Simulation summary

Formula	Symmetry	Method	Remark	CuCo3Al2–NiCo3Al2 mixing energy (P4/mmm endmembers as reference) [meV/atom]
Al4Co6NiCu	I4/mmm, no. 139	optB86b-vdW	doubtful: it includes the strain energy of another functional's geometry	1.661